Computed values

compound  symmetry  case  functional  remark  ħΩ (charge +1, +1/0 configuration coordinate) [meV]  Franck–Condon energy E$_{FC}$ in final charge state 0, from the ground-state geometry of initial charge state +1 [eV]  Huang–Rhys factor on the q = 0 potential energy surface, starting from the q = +1 structure  ħΩ (charge 0, +1/0 configuration coordinate) [meV]  free-to-bound emission linewidth at 0 K (electron capture in charge state +1) [eV]
monoclinic HfO2  P21/c  Al on Hf's site next to interstitial H, net spin 1 μB at charge +1 and 0 μB at charge 0  DFT-r2SCAN  the same atoms are lower as another defect; one charge would lose its carrier to a band; such values missed their lab check  23  0.95  24  32  0.53